Within LDA on r2SCAN+rVV10 geometries, a free-standing (100) film of 6 cation layers cut from β (C2/m) Ga2O3 (indexed on a 12.2 × 3.0 × 5.8 Å cell, 2×1 cell, with 4 H2O taken up on each face per 35 Å² cell) (remark: not checked against measurements) is found to have an energy relative to the bulk β (C2/m) phase and free H2O at 0 K of -211.9 meV per cation.